Computed values

We ran RPBE//rev-vdW-DF2 on CHOH adsorbed on Mo(110) already carrying 7.1 F adatoms per square nanometre (1.12 nm² cell) (remark: the same calculation in rev-vdW-DF2 missed its lab check on clean surfaces; the layer rearranges into a higher form than its reference, and a lower one may exist) and found that its formation energy relative to CH4(g), H2O(g) and H2(g) is 2.46 eV.

We ran r2SCAN on F on O's site in amorphous InGaZnO4 (at an O site originally bonded to Ga at 1.83 Å, Ga at 1.85 Å, Zn at 1.96 Å, Fermi level at the conduction band minimum, against ½F2 and ½O2) (remark: a learned potential made the glass; not checked against measurements; one site in one model; the ion has left its site, so it's more like an interstitial near a neutral vacancy) and found that its energy of formation for charge state -1 is 1.06 eV.

When Ti(CH2)(CH3) adsorbed on Si-terminated C49-TiSi2(021) (axes a < c < b) is calculated with r2SCAN+rVV10//rev-vdW-DF2 (remark: the same calculation in rev-vdW-DF2 missed its lab check), the reaction energy of formation from solid titanium, gaseous CH4 and gaseous H2 is 0.02 eV.

We ran RPBE//rev-vdW-DF2 on TiI on Al-terminated γ-TiAl(110) (remark: the same calculation in rev-vdW-DF2 missed its lab check) and found that its reaction energy of formation from solid titanium, gaseous HI and gaseous H2 is -1.56 eV.

We ran DD-PBE0 on one added water molecule (whole or as two hydroxyls) in amorphous In-Zn oxide (In:Zn = 1:5) (at a site beside a void where it rests at charge 0 as two hydroxyls, with O bonded to Zn at 1.97 Å, Zn at 2.07 Å, Zn at 2.10 Å, and O bonded to Zn at 1.94 Å, Zn at 2.01 Å, In at 2.21 Å, Fermi level at the conduction band minimum, against water vapour) (remark: a learned potential made the glass; not checked against measurements, and a related check on crystals missed; without dispersion; one site in one model) and found that its energy of formation for charge state 0 is -1.19 eV.

When CH3C(O)2CHC(CH3)O adsorbed on the Ir(111) surface is calculated with r2SCAN+rVV10//rev-vdW-DF2 (remark: the same calculation in rev-vdW-DF2 missed its lab check), the formation energy relative to CH4(g), H2O(g) and H2(g) is 5.11 eV.

When a +2 charged peroxide defect (self-trapped holes) in amorphous indium gallium zinc oxide (In:Ga:Zn = 4:1:1) (on atoms within a few Å of an O site at the top of the valence band, originally bonded to Zn at 1.98 Å, In at 2.05 Å, In at 2.13 Å, Fermi level at the conduction band minimum, against the perfect film) is calculated with DD-PBE0 (remark: a learned potential made the glass; not checked against measurements, and a related check on crystals missed; one site in one model), the energy of formation for charge state +2 is 3.10 eV.

When interstitial O in amorphous In-Ga-Zn oxide (In:Ga:Zn = 1:4:1) (at a site where it rests at charge 0 as a peroxide ion, with O bonded to Ga at 1.90 Å, Zn at 2.00 Å, and O bonded to Ga at 2.00 Å, Ga at 2.18 Å, Fermi level at the conduction band minimum, against ½O2) is calculated with HISS (remark: a learned potential made the glass; not checked against measurements, and a related check on crystals missed; a single hole may be bound too weakly; one site in one model), the energy of formation for charge state -1 is -1.00 eV.

When interstitial hydrogen near the Si(001)/SiO2 interface (model 2) (0.1 Å into the Si from interface 2, bonded to 2 Si at charge +1, bonded to 1 Si at charge -1, Fermi level at the VBM of Si, against H2 molecules) is calculated with r2SCAN (remark: one site in one model; not checked against measurements), the formation energy for a defect charge of 0 is 0.83 eV.

When Hf(N(CH3)2) adsorbed on Hf/N-terminated HfN(100) is calculated with RPBE//rev-vdW-DF2 (remark: the same calculation in rev-vdW-DF2 missed its lab check; the program warned about an electronic state), the ΔEf [Hf(s), CH4(g), NH3(g), H2(g) reference] is 3.30 eV.

When STHs (O-O peroxide defect, q = +2) in a-In-Zn-O (In/Zn = 1/3) (on atoms within a few Å of an O site at the top of the valence band, originally bonded to Zn at 1.90 Å, Zn at 1.92 Å, Zn at 2.01 Å, Zn at 2.06 Å, Fermi level at the conduction band minimum, against the perfect film) is calculated with HISS (remark: a learned potential made the glass; not checked against measurements, and a related check on crystals missed; one site in one model), the energy of formation for charge state +2 is 3.90 eV.

When C2 adsorbed on Si-terminated ZrSi2(021) (axes c < a < b) is calculated with r2SCAN+rVV10//rev-vdW-DF2 (remark: the same calculation in rev-vdW-DF2 missed its lab check), the E_f (vs. CH4(g), H2(g)) is 3.50 eV.